Relaxed structures from a DFT study of N on O's site next to interstitial H in InGaZnO4 (P2/m)

They can include metastable forms and reference structures, such as a clean host or a free molecule. Learned potentials proposed many of the starting structures, and made any amorphous part.

A periodic cell (Ga24HIn24NO95Zn24), relaxed in HSE06:
169
Lattice="-6.6269 -7.6318 8.5523 -6.6422 7.5823 -8.6074 -3.3892 -9.5682 -8.6349" pbc="T T T"
O -9.957 -1.944 -14.938
Ga -8.347 -2.917 -14.734
O -13.341 -5.803 -12.816
O -6.706 -5.778 -12.791
O -8.358 -2.921 -12.79
O -10.006 -0.068 -12.795
O -10 -5.782 -12.686
O -11.645 -2.927 -12.684
O -8.318 2.816 -12.66
In -11.673 -4.843 -11.689
In -8.359 -4.83 -11.683
In -10.007 -1.973 -11.676
In -6.691 -1.957 -11.67
In -8.341 0.897 -11.664
O -11.703 -6.764 -10.699
O -6.72 -3.876 -10.671
O -8.364 -1.022 -10.669
O -8.362 -6.734 -10.561
O -10.006 -3.882 -10.561
Ga -13.366 -9.612 -8.654
Zn -11.677 -6.749 -8.714
Zn -5.037 -6.719 -8.681
Zn -6.693 -3.861 -8.694
Zn -8.342 -1.001 -8.685
Ga -6.71 -9.584 -8.622
Ga -8.374 -6.747 -8.621
Ga -10.024 -3.885 -8.621
Ga -5.027 -0.995 -8.596
Ga -6.678 1.855 -8.596
Ga -8.312 4.71 -8.596
O -13.395 -7.735 -8.441
O -6.754 -7.708 -8.419
O -8.407 -4.858 -8.41
O -10.057 -2.002 -8.423
O -6.708 3.736 -8.388
O -9.974 -7.67 -8.325
O -11.62 -4.813 -8.326
O -4.985 -4.776 -8.292
O -6.629 -1.925 -8.294
O -8.281 0.938 -8.299
O -13.377 -9.628 -6.477
O -6.734 -9.605 -6.453
O -15.025 -6.77 -6.486
O -8.392 -6.762 -6.474
O -10.049 -3.89 -6.475
O -11.693 -1.035 -6.462
O -9.953 -9.56 -6.361
O -11.6 -6.701 -6.365
O -4.961 -6.678 -6.352
O -3.395 -3.861 -6.45
O -13.25 -3.846 -6.365
O -8.268 -0.958 -6.356
O -5.044 -1.005 -6.45
O -6.698 1.84 -6.434
O -8.337 4.696 -6.421
O -6.612 -3.816 -6.322
O -9.913 1.893 -6.336
O -4.918 4.771 -6.291
Ga -9.992 -7.677 -6.162
Ga -11.64 -4.819 -6.162
Ga -4.993 -4.793 -6.166
Ga -6.65 -1.924 -6.169
Zn -11.672 -10.551 -6.095
Ga -8.335 -10.516 -6.146
Zn -5.029 -10.52 -6.062
Zn -13.319 -7.691 -6.094
Zn -6.68 -7.667 -6.075
Ga -3.352 -7.647 -6.129
Zn -8.342 -4.818 -6.115
Zn -9.985 -1.952 -6.08
Ga -8.3 0.921 -6.137
Zn -3.343 -1.927 -6.041
Zn -4.99 0.927 -6.038
Zn -6.632 3.776 -6.037
O -8.351 -10.532 -4.209
O -10 -7.678 -4.22
O -11.648 -4.821 -4.221
O -4.99 -4.806 -4.225
O -13.297 -1.968 -4.221
O -6.659 -1.918 -4.227
O -8.308 0.91 -4.194
O -9.989 -13.379 -4.083
O -11.643 -10.531 -4.107
O -13.292 -7.669 -4.108
O -6.654 -7.661 -4.096
O -8.331 -4.81 -4.13
O -9.963 -1.933 -4.101
O -3.32 -1.916 -4.056
O -11.606 0.919 -4.086
O -4.964 0.934 -4.052
In -6.665 -3.847 -3.243
In -11.671 -12.445 -3.104
In -8.347 -12.433 -3.081
In -10.001 -9.579 -3.099
In -6.68 -9.569 -3.09
In -11.646 -6.722 -3.1
In -8.328 -6.715 -3.096
In -5.018 -6.704 -3.075
In -13.298 -3.87 -3.105
In -9.98 -3.854 -3.097
In -11.63 -1.004 -3.098
In -8.317 -0.994 -3.08
In -4.994 -0.985 -3.051
In -1.675 -0.967 -3.053
In -9.958 1.859 -3.076
In -6.64 1.868 -3.058
In -3.35 -3.831 -3.05
In -3.323 1.885 -3.042
O -11.697 -14.364 -2.113
O -6.704 -11.485 -2.088
O -8.356 -8.633 -2.096
O -10 -5.773 -2.097
O -3.377 -5.752 -2.064
O -11.656 -2.92 -2.099
O -5.044 -2.912 -2.087
O -6.671 -0.051 -2.066
O -8.35 -14.342 -1.98
O -10.005 -11.482 -1.978
O -11.653 -8.628 -1.985
O -5.017 -8.611 -1.959
O -13.299 -5.771 -1.987
O -6.667 -5.759 -2.007
O -8.323 -2.893 -2.008
O -9.968 -0.041 -1.962
O -1.676 -2.868 -1.93
O -3.321 -0.02 -1.929
H -6.542 -3.775 -0.963
Zn -6.682 -11.474 -0.102
Zn -8.331 -8.622 -0.112
Zn -9.969 -5.754 -0.11
Zn -3.354 -5.733 -0.078
Zn -11.629 -2.901 -0.115
Zn -6.645 -0.041 -0.079
Ga -8.362 -14.344 -0.039
Ga -10.007 -11.484 -0.039
Ga -5.028 -8.618 -0.017
Ga -6.678 -5.776 -0.009
N -6.686 -3.859 0.034
Ga -8.342 -2.893 -0.009
Zn -4.939 -2.853 -0.003
O -8.399 -12.464 0.155
O -10.046 -9.604 0.154
O -11.692 -6.745 0.152
O -5.065 -6.742 0.187
O -8.375 -1.015 0.189
O -1.715 -0.993 0.221
O -9.957 -15.269 0.255
O -6.627 -9.538 0.288
O -8.274 -6.696 0.292
O -9.936 -3.815 0.293
O -3.256 -3.798 0.319
O -11.569 -0.97 0.291
O -4.92 -0.923 0.317
O -9.901 -5.715 2.245
O -6.698 -5.743 2.156
O -8.322 -2.928 2.16
O -8.253 -8.569 2.253
O -4.903 -2.834 2.291
Ga -6.645 -9.545 2.445
Ga -8.29 -6.686 2.45
Zn -8.324 -12.417 2.516
Zn -4.993 -6.68 2.535
Ga -9.934 -3.835 2.452
Ga -3.289 -3.811 2.489
Zn -6.618 -3.822 2.59
O -8.298 -6.69 4.393
In -6.632 -5.735 5.532
O -6.659 -7.655 6.515
Zn -6.628 -7.635 8.501

A periodic cell (Ga24HIn24NO95Zn24, charge +1, net moment 1 μB), relaxed in HSE06:
169
Lattice="-6.6269 -7.6318 8.5523 -6.6422 7.5823 -8.6074 -3.3892 -9.5682 -8.6349" pbc="T T T"
O -9.973 -1.961 -14.949
Ga -8.348 -2.92 -14.736
O -13.333 -5.796 -12.861
O -6.705 -5.782 -12.792
O -8.357 -2.912 -12.792
O -10 -0.07 -12.773
O -10.006 -5.78 -12.69
O -11.657 -2.923 -12.683
O -8.312 2.738 -12.678
In -11.679 -4.844 -11.696
In -8.36 -4.83 -11.686
In -10.011 -1.98 -11.669
In -6.691 -1.97 -11.641
In -8.332 0.891 -11.439
O -11.726 -6.77 -10.716
O -6.714 -3.891 -10.668
O -8.36 -6.732 -10.566
O -10.015 -3.887 -10.564
O -8.369 -1.061 -10.623
Zn -11.677 -6.744 -8.718
Zn -5.032 -6.721 -8.689
Zn -6.689 -3.872 -8.681
Ga -6.719 -9.588 -8.626
Ga -8.363 -6.735 -8.625
Ga -10.016 -3.889 -8.621
Zn -8.337 -1.031 -8.629
Ga -5.029 -1.002 -8.588
Ga -6.664 1.864 -8.556
N -13.411 -7.705 -8.481
O -6.747 -7.705 -8.427
O -8.405 -4.856 -8.417
O -10.062 -2.012 -8.411
O -6.71 3.747 -8.382
O -9.965 -7.647 -8.319
O -11.615 -4.809 -8.308
O -4.978 -4.791 -8.289
O -6.617 -1.939 -8.286
O -8.274 0.931 -8.329
O -13.376 -9.608 -6.473
O -6.737 -9.602 -6.475
O -8.38 -6.747 -6.459
O -10.031 -3.897 -6.453
O -11.682 -1.041 -6.47
O -9.959 -9.55 -6.374
O -13.23 -3.822 -6.358
O -3.429 -3.844 -6.427
O -8.259 -0.965 -6.359
O -5.054 -1.005 -6.433
O -6.698 1.844 -6.45
O -9.901 1.892 -6.353
O -8.338 4.702 -6.445
O -11.584 -6.698 -6.33
O -4.981 -6.678 -6.327
O -6.614 -3.823 -6.333
O -4.918 4.773 -6.29
Ga -8.342 -10.518 -6.186
Ga -9.966 -7.673 -6.158
O -14.997 -6.786 -6.165
Ga -11.625 -4.81 -6.156
Zn -11.662 -10.555 -6.098
Zn -5.05 -10.532 -6.057
Zn -6.696 -7.674 -6.058
Ga -3.428 -7.693 -6.115
Zn -8.328 -4.812 -6.064
Ga -5.012 -4.792 -6.127
Zn -9.979 -1.961 -6.07
Ga -6.644 -1.941 -6.135
Ga -8.292 0.915 -6.145
Zn -13.165 -7.764 -5.998
Zn -3.354 -1.903 -6.035
Zn -4.99 0.928 -6.035
Zn -6.637 3.786 -6.041
H -14.952 -6.615 -5.214
O -8.35 -10.508 -4.237
O -10 -7.678 -4.214
O -11.651 -4.824 -4.215
O -5.006 -4.805 -4.189
O -13.304 -1.962 -4.22
O -6.658 -1.943 -4.196
O -8.29 0.904 -4.213
O -10.014 -13.372 -4.148
O -11.647 -10.521 -4.108
O -6.656 -7.655 -4.077
O -8.302 -4.797 -4.08
O -9.949 -1.939 -4.089
O -3.309 -1.921 -4.054
O -11.603 0.903 -4.123
O -4.965 0.938 -4.054
O -13.324 -7.653 -4.049
In -8.355 -12.414 -3.195
In -9.944 1.855 -3.167
In -11.67 -12.451 -3.117
In -10.002 -9.578 -3.098
In -6.685 -9.568 -3.076
In -11.638 -6.721 -3.08
In -8.329 -6.714 -3.085
In -5.016 -6.705 -3.068
In -13.297 -3.875 -3.12
In -9.977 -3.856 -3.089
In -6.661 -3.848 -3.075
In -3.343 -3.841 -3.076
In -11.63 -1.003 -3.101
In -8.305 -0.997 -3.079
In -4.992 -0.981 -3.064
In -6.636 1.873 -3.055
In -1.674 -0.967 -3.029
In -3.322 1.886 -3.04
O -11.669 -14.378 -2.119
O -8.367 -14.328 -2.096
O -6.732 -11.507 -2.099
O -8.36 -8.634 -2.091
O -10 -5.772 -2.09
O -11.658 -2.916 -2.104
O -5.016 -2.9 -2.074
O -6.67 -0.044 -2.066
O -9.985 -11.501 -1.992
O -11.651 -8.631 -1.98
O -5.016 -8.608 -1.951
O -13.277 -5.753 -1.953
O -6.662 -5.752 -1.957
O -3.395 -5.734 -2.028
O -8.312 -2.896 -1.961
O -9.965 -0.027 -1.991
O -1.674 -2.889 -1.942
O -3.326 -0.019 -1.933
Ga -8.375 -14.316 -0.244
Ga -10.024 -11.487 -0.06
Zn -6.674 -11.48 -0.123
Zn -8.33 -8.617 -0.107
Zn -9.978 -5.757 -0.104
Zn -11.626 -2.907 -0.12
Zn -4.995 -2.873 -0.095
Ga -9.974 -0.061 -0.051
Zn -6.65 -0.019 -0.081
Ga -5.027 -8.618 -0.012
Ga -6.677 -5.755 -0.02
Zn -3.356 -5.724 -0.038
Ga -8.327 -2.903 -0.02
Ga -1.675 -2.866 0.006
O -8.417 -12.497 0.23
O -10.047 -9.614 0.154
O -11.687 -6.755 0.163
O -5.069 -6.732 0.198
O -6.71 -3.872 0.19
O -8.368 -1.023 0.183
O -1.709 -0.982 0.192
O -6.627 -9.546 0.279
O -8.273 -6.679 0.284
O -9.926 -3.822 0.281
O -3.283 -3.779 0.318
O -11.565 -0.977 0.299
O -4.935 -0.938 0.31
O -9.896 -15.209 0.355
O -6.7 -5.766 2.147
O -8.35 -2.907 2.138
O -8.257 -8.571 2.23
O -9.906 -5.713 2.24
O -4.917 -2.831 2.273
Ga -6.639 -9.52 2.444
Ga -8.299 -6.688 2.429
Ga -9.94 -3.835 2.449
Ga -3.299 -3.799 2.439
Zn -8.324 -12.248 2.463
Zn -4.988 -6.683 2.5
Zn -6.639 -3.824 2.499
O -8.314 -6.707 4.377
In -6.651 -5.741 5.432
O -6.649 -7.621 6.518
Zn -6.614 -7.615 8.503

A periodic cell (Ga24HIn24NO95Zn24, charge +2), relaxed in HSE06:
169
Lattice="-6.6269 -7.6318 8.5523 -6.6422 7.5823 -8.6074 -3.3892 -9.5682 -8.6349" pbc="T T T"
O -9.952 -1.949 -14.946
Ga -8.351 -2.906 -14.694
O -8.348 -2.918 -12.758
O -9.976 -0.091 -12.804
O -10.002 -5.766 -12.672
O -6.712 -5.777 -12.732
O -11.64 -2.931 -12.692
O -8.296 2.804 -12.656
In -11.681 -4.835 -11.693
In -10.001 -1.985 -11.665
In -8.328 0.886 -11.661
In -8.371 -4.82 -11.642
In -6.701 -1.961 -11.62
O -11.726 -6.754 -10.714
O -6.73 -3.879 -10.63
O -8.37 -1.02 -10.646
O -8.364 -6.732 -10.54
O -10.016 -3.878 -10.54
Ga -13.406 -9.572 -8.705
Zn -11.689 -6.732 -8.726
Zn -5.023 -6.703 -8.659
Zn -6.699 -3.857 -8.664
Zn -8.344 -1.013 -8.678
Ga -6.68 -9.528 -8.619
Ga -8.383 -6.732 -8.605
Ga -10.031 -3.867 -8.607
Ga -5.03 -0.997 -8.569
Ga -6.676 1.847 -8.584
Ga -8.253 4.719 -8.596
O -13.4 -7.726 -8.454
O -6.747 -7.673 -8.399
O -8.415 -4.842 -8.376
O -10.062 -1.985 -8.395
O -6.688 3.732 -8.386
O -9.988 -7.655 -8.332
O -11.62 -4.804 -8.309
O -4.985 -4.76 -8.267
O -8.283 0.921 -8.27
O -6.637 -1.925 -8.245
O -13.381 -9.631 -6.474
O -6.751 -9.623 -6.474
O -15.019 -6.764 -6.493
O -8.406 -6.768 -6.471
O -9.98 -9.572 -6.398
O -11.614 -6.707 -6.37
O -10.062 -3.875 -6.438
O -13.251 -3.829 -6.365
O -3.373 -3.849 -6.448
O -11.674 -1.006 -6.431
O -5.046 -1.011 -6.404
O -9.939 1.904 -6.363
O -6.698 1.856 -6.44
O -8.354 4.701 -6.434
O -4.949 -6.68 -6.345
O -6.599 -3.823 -6.251
O -8.266 -0.955 -6.271
Ga -8.357 -10.515 -6.151
Ga -10.008 -7.676 -6.172
Ga -11.654 -4.823 -6.181
Ga -4.966 -4.795 -6.181
Ga -8.309 0.941 -6.175
O -4.945 4.792 -6.234
Zn -5.03 -10.515 -6.063
Zn -13.326 -7.688 -6.087
Zn -6.679 -7.67 -6.098
Ga -3.34 -7.651 -6.137
Zn -8.352 -4.818 -6.13
Zn -9.981 -1.947 -6.06
Ga -6.648 -1.931 -6.149
Zn -11.695 -10.452 -5.963
Zn -3.324 -1.91 -6.03
Zn -5.005 0.922 -6.025
Zn -6.654 3.784 -6.019
O -6.745 -13.351 -4.244
O -8.371 -10.567 -4.233
O -10.012 -7.71 -4.227
O -11.67 -4.859 -4.231
O -4.913 -4.825 -4.231
O -13.265 -1.973 -4.218
O -6.659 -1.951 -4.164
O -8.307 0.979 -4.226
O -13.293 -7.696 -4.1
O -6.646 -7.692 -4.13
O -8.336 -4.824 -4.136
O -11.622 0.922 -4.126
O -9.994 -13.368 -4.039
O -11.645 -10.541 -4.038
O -9.843 -2.015 -4.005
O -3.321 -1.927 -4.034
O -4.968 0.939 -4.032
In -6.583 -3.934 -3.329
In -10.018 -3.96 -3.151
In -8.283 -0.885 -3.191
In -9.999 -9.587 -3.062
In -6.676 -9.582 -3.11
In -11.661 -6.758 -3.092
In -8.329 -6.756 -3.144
In -4.976 -6.757 -3.119
In -13.288 -3.88 -3.104
In -11.609 -1.011 -3.114
In -9.979 1.891 -3.117
In -11.674 -12.447 -3.027
In -8.351 -12.424 -3.027
In -3.305 -3.848 -3.042
In -4.98 -0.981 -3.043
In -6.632 1.901 -3.044
In -3.314 1.88 -3.027
O -11.692 -14.377 -2.088
O -6.699 -11.476 -2.08
O -8.343 -8.651 -2.106
O -6.623 -5.854 -2.083
O -10.002 -5.812 -2.105
O -3.367 -5.769 -2.066
O -11.609 -2.942 -2.121
O -6.691 -0.06 -2.081
O -8.348 -14.346 -1.979
O -11.658 -8.638 -1.954
O -5.009 -8.627 -1.961
O -13.296 -5.779 -1.97
O -5.02 -2.932 -2.018
O -9.952 -0.035 -2.017
O -10.003 -11.477 -1.943
O -1.65 -2.857 -1.931
O -3.297 -0.016 -1.932
O -7.967 -3.444 -1.75
H -6.383 -3.337 -0.688
N -7.27 -3.801 -0.509
Ga -6.767 -5.807 -0.181
Zn -6.677 -11.455 -0.09
Zn -8.335 -8.633 -0.119
Zn -3.362 -5.772 -0.093
Zn -10.008 -5.743 -0.118
Zn -11.669 -2.879 -0.143
Zn -4.576 -2.648 -0.128
Zn -6.677 -0.007 -0.092
Ga -8.361 -14.331 -0.029
Ga -9.995 -11.471 -0.003
Ga -5.029 -8.601 -0.029
O -8.388 -12.456 0.148
O -8.422 -0.98 0.11
O -10.045 -9.59 0.18
O -11.696 -6.753 0.179
O -5.123 -6.71 0.168
O -1.713 -0.986 0.219
O -9.951 -15.267 0.256
O -6.621 -9.516 0.306
O -8.324 -6.701 0.261
O -3.186 -3.834 0.289
O -11.563 -0.968 0.269
O -4.926 -0.842 0.264
O -10.034 -3.813 0.364
Ga -8.552 -2.765 0.393
O -6.734 -5.604 1.984
O -4.959 -2.844 2.101
O -8.235 -8.532 2.271
O -9.912 -5.708 2.272
O -8.361 -2.893 2.26
Ga -6.631 -9.527 2.441
Ga -8.282 -6.646 2.42
Zn -8.309 -12.413 2.522
Zn -5.043 -6.632 2.48
Ga -3.306 -3.809 2.468
Ga -10.022 -3.862 2.563
Zn -6.606 -3.797 2.694
O -8.261 -6.658 4.37
In -8.279 -8.591 5.476
In -6.625 -5.743 5.563
O -6.638 -7.669 6.513
Zn -6.624 -7.628 8.502

A periodic cell (Ga24HIn24NO95Zn24, charge +3, net moment 1 μB), relaxed in HSE06:
169
Lattice="-6.6269 -7.6318 8.5523 -6.6422 7.5823 -8.6074 -3.3892 -9.5682 -8.6349" pbc="T T T"
O -9.954 -1.921 -14.934
Ga -8.372 -2.93 -14.724
O -6.74 -5.792 -12.773
O -8.321 -2.9 -12.81
O -9.958 -0.004 -12.85
O -13.244 -5.666 -12.743
O -11.651 -2.831 -12.694
O -8.277 2.799 -12.699
O -10.204 -5.844 -12.449
In -9.972 -1.886 -11.758
In -8.352 -4.821 -11.675
In -8.331 0.915 -11.67
In -6.687 -1.963 -11.618
In -11.682 -4.611 -11.548
O -6.713 -3.878 -10.657
O -8.359 -0.978 -10.667
O -8.365 -6.75 -10.583
O -9.892 -3.736 -10.633
O -6.705 1.848 -10.479
O -12.555 -7.545 -9.946
O -11.584 -4.808 -8.952
N -13.384 -7.827 -8.927
Zn -5.033 -6.709 -8.686
Ga -9.992 -3.852 -8.692
Zn -6.695 -3.851 -8.674
Zn -8.348 -0.975 -8.701
Ga -6.712 -9.596 -8.608
Ga -8.328 -6.737 -8.632
Ga -13.323 -9.733 -8.459
Zn -11.439 -6.603 -8.468
Ga -5.045 -1.008 -8.537
Ga -6.705 1.855 -8.548
O -9.91 -7.69 -8.399
O -6.74 -7.708 -8.42
O -8.415 -4.858 -8.446
O -10.045 -1.982 -8.378
O -6.738 3.716 -8.372
O -4.988 -4.767 -8.293
O -6.677 -1.905 -8.259
O -8.321 0.956 -8.189
O -14.926 -6.82 -6.61
O -10.139 -3.976 -6.57
O -13.368 -9.568 -6.496
O -6.74 -9.585 -6.472
O -11.608 -6.661 -6.455
O -8.403 -6.744 -6.471
O -13.191 -3.912 -6.488
O -9.954 -9.524 -6.37
O -4.931 -6.674 -6.376
O -3.379 -3.892 -6.441
O -11.694 -1.064 -6.41
O -5.05 -1.034 -6.44
O -8.317 4.726 -6.402
O -6.636 -3.829 -6.348
O -6.712 1.855 -6.299
Ga -8.337 -10.508 -6.168
Ga -3.312 -7.631 -6.194
Ga -5.002 -4.79 -6.163
O -8.268 -0.939 -6.207
O -4.978 4.731 -6.192
Zn -11.639 -10.559 -6.061
Zn -5.029 -10.48 -6.078
Ga -9.953 -7.68 -6.082
Zn -6.663 -7.647 -6.095
Zn -8.356 -4.809 -6.08
Zn -9.984 -1.994 -6.125
Zn -3.333 -1.951 -6.056
Ga -6.655 -1.946 -6.14
Ga -8.312 0.934 -6.116
Zn -4.98 0.905 -6.059
O -9.912 1.932 -6.07
Zn -13.31 -7.679 -5.949
Ga -11.657 -4.813 -5.947
Zn -6.688 3.776 -5.902
O -13.362 -2.073 -4.273
O -8.377 -10.468 -4.233
O -10.04 -7.631 -4.19
O -5.017 -4.793 -4.217
O -6.625 -1.97 -4.191
O -10.018 -13.374 -4.126
O -11.655 -10.502 -4.099
O -6.669 -7.594 -4.108
O -11.662 -4.845 -4.112
O -8.331 -4.783 -4.088
O -9.957 -1.993 -4.122
O -3.309 -1.934 -4.069
O -11.648 0.852 -4.118
O -4.912 0.883 -4.071
O -13.247 -7.654 -4.047
O -8.342 0.966 -4.024
In -10.083 1.97 -3.41
In -11.739 -1.088 -3.299
In -8.264 -1.043 -3.167
In -11.68 -12.44 -3.116
In -8.398 -12.364 -3.141
In -10.016 -9.559 -3.077
In -6.711 -9.489 -3.123
In -8.332 -6.685 -3.064
In -5.008 -6.68 -3.114
In -6.654 -3.866 -3.07
In -3.341 -3.848 -3.116
In -6.525 1.773 -3.09
In -11.647 -6.736 -2.95
In -13.332 -3.889 -3.014
In -9.965 -3.871 -3.026
In -4.958 -1.027 -3.043
In -1.696 -0.988 -3.042
In -3.299 1.87 -3.038
O -11.701 -14.362 -2.118
O -8.397 -14.316 -2.118
O -6.792 -11.381 -2.111
O -8.374 -8.593 -2.092
O -3.367 -5.74 -2.087
O -11.654 -2.903 -2.081
O -5.001 -2.933 -2.058
O -6.663 -0.076 -2.079
O -10.028 -11.465 -1.994
O -4.998 -8.562 -1.974
O -9.997 -5.769 -2.029
O -11.66 -8.639 -1.926
O -6.647 -5.748 -1.945
O -8.309 -2.9 -1.937
O -1.706 -2.891 -1.908
O -3.326 -0.031 -1.917
O -10.022 -0.554 -1.826
H -10.14 -1.501 -1.652
Ga -8.406 -14.297 -0.17
Ga -10.025 -11.473 -0.055
Zn -6.691 -11.456 -0.123
Zn -8.336 -8.607 -0.108
Ga -5.012 -8.598 -0.054
Zn -3.348 -5.717 -0.143
Zn -11.674 -2.95 -0.074
Zn -4.975 -2.897 -0.081
Zn -13.252 -0.08 -0.149
Zn -6.619 -0.059 -0.084
Zn -9.98 -5.754 -0.038
Ga -6.666 -5.757 -0.004
Ga -8.302 -2.935 0.027
Ga -1.687 -2.876 0.036
O -8.411 -12.452 0.108
O -9.938 -15.279 0.198
O -10.048 -9.603 0.17
O -11.73 -6.742 0.206
O -5.027 -6.719 0.239
O -6.688 -3.878 0.22
O -1.706 -0.998 0.219
O -6.604 -9.519 0.284
O -8.262 -6.675 0.293
O -9.942 -3.797 0.309
O -8.304 -1.061 0.257
O -4.92 -0.969 0.328
O -3.275 -3.827 0.391
O -11.577 -1.03 0.389
O -8.255 -8.586 2.221
O -6.697 -5.769 2.151
O -9.9 -5.721 2.236
O -8.362 -2.923 2.176
O -4.901 -2.828 2.34
Ga -6.656 -9.575 2.378
Ga -8.288 -6.704 2.438
Zn -8.308 -12.455 2.47
Zn -5.001 -6.698 2.456
Ga -9.96 -3.844 2.476
Zn -6.635 -3.832 2.534
Ga -3.278 -3.754 2.476
O -8.303 -6.719 4.384
In -6.678 -5.741 5.503
O -6.646 -7.697 6.473

A periodic cell (Ga24HIn24NO95Zn24, charge +5, net moment 1 μB), relaxed in HSE06:
169
Lattice="-6.6269 -7.6318 8.5523 -6.6422 7.5823 -8.6074 -3.3892 -9.5682 -8.6349" pbc="T T T"
O -9.969 -1.925 -14.936
Ga -8.398 -2.94 -14.724
O -6.662 -5.779 -12.79
O -8.296 -2.867 -12.827
O -9.977 -0.012 -12.813
O -11.649 -2.826 -12.684
O -8.28 2.804 -12.662
O -10.24 -5.898 -12.4
In -8.317 -4.804 -11.731
In -9.969 -1.889 -11.729
In -6.672 -1.961 -11.605
In -8.332 0.915 -11.639
In -11.665 -4.601 -11.515
O -6.683 -3.877 -10.673
O -8.353 -0.983 -10.66
O -8.209 -6.662 -10.632
O -9.862 -3.741 -10.648
O -6.723 1.857 -10.464
N -13.586 -7.16 -10.265
O -10.049 -7.608 -9.021
O -11.613 -4.824 -9.015
O -13.402 -7.456 -8.941
Ga -8.39 -6.718 -8.704
Zn -5.089 -6.708 -8.714
Ga -10.013 -3.861 -8.709
Zn -6.705 -3.867 -8.69
Zn -8.349 -1.012 -8.697
Ga -6.717 -9.578 -8.629
Ga -8.309 4.725 -8.583
Ga -5.052 -0.997 -8.516
Ga -6.69 1.865 -8.531
O -6.795 -7.689 -8.424
Zn -11.532 -6.615 -8.425
O -8.437 -4.85 -8.438
O -10.061 -1.997 -8.398
O -6.739 3.725 -8.391
O -4.984 -4.779 -8.315
O -6.666 -1.927 -8.257
O -8.32 0.943 -8.209
O -13.383 -9.528 -6.615
O -8.557 -6.797 -6.601
O -10.169 -3.98 -6.574
O -6.74 -9.563 -6.488
O -10.001 -9.425 -6.491
O -14.979 -6.797 -6.496
O -13.193 -3.907 -6.458
O -11.617 -6.678 -6.447
O -4.983 -6.676 -6.357
O -6.658 -3.867 -6.363
O -3.422 -3.875 -6.426
O -11.677 -1.072 -6.389
O -5.061 -1.017 -6.436
O -6.676 1.866 -6.386
O -8.29 4.737 -6.418
O -8.273 -0.985 -6.26
Ga -8.363 -10.444 -6.232
Ga -5.024 -4.796 -6.155
Ga -6.652 -1.982 -6.16
Ga -8.223 0.873 -6.214
Zn -11.633 -10.552 -6.066
Zn -5.048 -10.476 -6.065
Ga -3.406 -7.658 -6.103
Zn -6.74 -7.624 -6.131
Zn -8.389 -4.838 -6.118
Zn -9.986 -2.012 -6.105
Zn -3.345 -1.933 -6.051
O -9.859 1.942 -6.098
O -4.975 4.725 -6.136
Zn -4.977 0.912 -6.002
Zn -13.32 -7.697 -5.906
Ga -10.021 -7.663 -5.918
Ga -11.668 -4.806 -5.912
Zn -6.688 3.757 -5.853
O -8.416 -10.361 -4.293
O -6.624 -13.18 -4.198
O -5.014 -4.8 -4.215
O -13.328 -2.044 -4.239
O -6.619 -2.001 -4.223
O -9.888 -13.433 -4.061
O -11.621 -10.493 -4.112
O -10.058 -7.62 -4.096
O -6.708 -7.562 -4.137
O -11.657 -4.858 -4.088
O -8.354 -4.804 -4.115
O -9.944 -1.953 -4.078
O -3.298 -1.94 -4.073
O -11.591 0.882 -4.059
O -8.173 0.892 -4.092
O -13.24 -7.65 -4.026
O -4.934 0.909 -4.027
In -9.878 1.963 -3.947
In -8.361 -12.237 -3.286
In -11.69 -1.102 -3.189
In -8.238 -1.089 -3.15
In -11.645 -12.445 -3.111
In -6.704 -9.45 -3.145
In -5.023 -6.674 -3.12
In -6.654 -3.878 -3.115
In -3.351 -3.846 -3.104
In -4.953 -1.032 -3.081
In -3.27 1.871 -3.07
In -10.024 -9.543 -3.002
In -8.331 -6.668 -3.013
In -13.331 -3.883 -3.002
In -9.959 -3.864 -3.009
In -1.69 -1.005 -3.028
In -11.663 -6.716 -2.867
In -6.472 1.783 -2.861
O -11.622 -14.39 -2.144
O -6.816 -11.365 -2.144
O -8.354 -8.589 -2.067
O -3.379 -5.74 -2.084
O -11.656 -2.927 -2.074
O -5.01 -2.934 -2.076
O -6.66 -0.174 -2.073
O -9.983 -11.485 -2.007
O -5.012 -8.548 -1.98
O -9.985 -5.748 -1.99
O -11.671 -8.645 -1.91
O -6.642 -5.743 -1.945
O -8.287 -2.932 -1.942
O -1.711 -2.884 -1.905
O -3.317 -0.027 -1.925
H -10.089 0.672 -1.916
O -8.154 -14.273 -1.8
O -9.989 -0.277 -1.776
Zn -3.342 -5.715 -0.158
Ga -10.052 -11.438 -0.053
Zn -6.692 -11.429 -0.144
Zn -8.318 -8.611 -0.082
Ga -5.009 -8.602 -0.064
Zn -11.667 -3.002 -0.098
Zn -4.992 -2.869 -0.128
Zn -6.635 -0.025 -0.087
Zn -9.975 -5.759 -0.003
Ga -6.645 -5.76 -0.023
Ga -8.272 -2.981 0.002
Ga -9.961 -0.397 0.148
Ga -8.543 -14.183 0.237
O -8.425 -12.367 0.194
O -10.052 -9.586 0.158
O -11.717 -6.742 0.167
O -6.66 -3.898 0.244
O -8.288 -1.113 0.243
O -1.718 -0.984 0.21
O -9.993 -15.267 0.251
O -6.587 -9.521 0.297
O -8.233 -6.667 0.317
O -5.02 -6.719 0.264
O -9.924 -3.789 0.35
O -4.936 -0.946 0.333
O -3.285 -3.804 0.384
O -11.636 -1.084 0.385
O -8.247 -8.602 2.212
O -6.689 -5.768 2.227
O -9.9 -5.729 2.241
O -8.324 -2.915 2.203
Ga -6.641 -9.57 2.411
Ga -8.289 -6.717 2.411
Zn -5.027 -6.734 2.428
Ga -3.286 -3.674 2.368
O -4.922 -2.777 2.361
Ga -9.934 -3.84 2.471
Zn -6.618 -3.832 2.541
Zn -8.331 -12.343 2.552
O -8.312 -6.761 4.362
In -6.705 -5.812 5.396
O -6.618 -7.664 6.486
Zn -6.64 -7.645 8.479
